First-principles data

[r2SCAN+rVV10] RbTlNpSe3 in P2_1/m: hole mass (along c) = 1.5 m_e, hole mass (along b) = 1.8 m_e, hole mass (normal to the bc plane) = 15 m_e
[DFT (r2SCAN)] Ba2Zn2ClF7 in P2_1/m: hole mass (along c) = 1.0 m_e, hole mass (along b) = 8.0 m_e
[DFT (r2SCAN)] Cs2RbGdF6 in P2_1/c: hole mass (along b) = 19 m_e, hole mass (at 2° from a) = 20 m_e, hole mass (at 2° from the normal to the ab plane) = 22 m_e
[r2SCAN+rVV10] C2H8AgN2O4Re in P-1: hole mass (at 8° from c) = 1.0 m_e, hole mass (along [111]) = 1.8 m_e, hole mass (at 6° from [1−10]) = 36 m_e
[DFT (r2SCAN)] Ca(HSeO3)2·H2O in P-1: hole mass (at 8° from [01−1]) = 4.3 m_e, hole mass (at 13° from [011]) = 11 m_e, hole mass (at 9° from a) = 34 m_e
[r2SCAN+rVV10] CuInBr4 in P-42c: hole mass (in the ab plane) = 6.7 m_e, hole mass (along c) = 5.5 m_e
[r2SCAN+rVV10] cesium hexahydroperoxostannate in P-3: hole mass (along c) = 2.9 m_e
[r2SCAN+rVV10] CsAuS3 in C2/c: hole mass (at 2° from the normal to the bc plane) = 1.4 m_e, hole mass (at 2° from c) = 2.8 m_e, hole mass (along b) = 4.2 m_e
[DFT (r2SCAN)] Cs8ZrMo6O24 in C2/m: hole mass (at 4° from c) = 33 m_e
[r2SCAN+rVV10] TlErCdCl6 in P-31c: hole mass (in the ab plane) = 1.9 m_e, hole mass (along c) = 0.86 m_e
[DFT (r2SCAN)] K2TaO3F in I4mm: hole mass (in the ab plane) = 1.1 m_e
[r2SCAN+rVV10] C10H24AlNO in P-1: hole mass (at 24° from the normal to the bc plane) = 1.7 m_e, hole mass (at 21° from [1−11]) = 3.0 m_e, hole mass (at 15° from [111]) = 17 m_e
[r2SCAN+rVV10] K3NpSb2Te6 in C2/m: hole mass (at 2° from the normal to the ab plane) = 22 m_e, hole mass (along b) = 39 m_e
[r2SCAN+rVV10] CsSbS2 in P2_1/c: hole mass (normal to the ab plane) = 1.4 m_e, hole mass (along b) = 1.7 m_e, hole mass (along a) = 4.5 m_e
[DFT (r2SCAN)] PbCuO2Cl in Cmcm: hole mass (along a) = 0.55 m_e, hole mass (along c) = 2.4 m_e, hole mass (along b) = 20 m_e
[r2SCAN+U+rVV10] TlYCo2Cl8 in R-3: hole mass (in the ab plane) = 5.5 m_e
[DFT (r2SCAN)] Rb3ThF7 in Cm: hole mass (along b) = 36 m_e
[r2SCAN+rVV10] Ba2OBrF in P3m1: hole mass (in the ab plane) = 5.4 m_e, hole mass (along c) = 18 m_e
[r2SCAN+rVV10] Sr5Bi2OS in P4/mmm: hole mass (in the ab plane) = 0.21 m_e, hole mass (along c) = 2.4 m_e
[r2SCAN+rVV10] K2Cr2SiSe6 in C2/m: hole mass (along a) = 0.59 m_e, hole mass (along b) = 0.70 m_e, hole mass (normal to the ab plane) = 31 m_e
[DFT (r2SCAN)] LiZnInF6 in P42nm: hole mass (in the ab plane) = 2.4 m_e
[r2SCAN+rVV10] TlS3Cl in P-1: hole mass (at 24° from the normal to the bc plane) = 0.95 m_e, hole mass (at 9° from [110]) = 1.8 m_e, hole mass (at 21° from the normal to the ab plane) = 2.9 m_e
[DFT (r2SCAN)] Cd2Si(P2O7)2 in C2/c: hole mass (along b) = 4.5 m_e, hole mass (at 3° from a) = 18 m_e
[r2SCAN+rVV10] W3Te2Se4 in P-6m2: hole mass (in the ab plane) = 0.59 m_e